Compound, Symmetry, Functional, Reflectivity for light of wavelength 450 nm [%], Reflectivity for light of wavelength 550 nm [%], Reflectivity for light of wavelength 633 nm [%], Reflectivity for light of wavelength 650 nm [%]
CaRhSn₂, "Cmcm, No. 63", DFT-r2SCAN, 43, 44, 45, 45
Pd₉CuSn₂, "P4/mmm, No. 123", DFT-r2SCAN, 60, 62, 67, 67
Sc2TiGaC, P4/mmm, DFT-r2SCAN, 53, 54, 50, 50
La₃SiTe₂, "Immm, No. 71", r2SCAN+rVV10, 32, 32, 29, 30